DFT results

The band of the O-H stretch of OH bonded to Si (one mode per cell) at the reacting site after the step O-H* + HfCp2Cl2 → O-Hf(C5H5)2Cl* + HCl on alpha-cristobalite SiO₂ (101) surface carrying 4.9 × 10¹⁴ single silanols/cm² (1.6 nm² cell) was studied in r2SCAN+rVV10 (remark: the product may have lower forms), where its mean length of the bonds involved in the stretch equals 0.962 Å and its interatomic force constant along the bond axis, from the Cartesian Hessian equals 49.7 eV/Å².

The band of the O-H stretch of weakly hydrogen-bonded OH bonded to Ga (one mode per cell) at the reacting site after the step O-ZrCl3* + H2O → O-ZrCl2(OH)* + HCl (earlier: ZrCl4 binds at O-H and loses Cl as HCl) on amorphous InGaZnO₄ surface carrying 6.9 × 10¹⁴ OH/cm² (1.2 nm² cell) was studied in rev-vdW-DF2 (remark: one small patch, and a learned potential made the glass; other bonds also changed, which the equation doesn't show; the product may have lower forms), where its mean length of the bonds involved in the stretch equals 0.978 Å.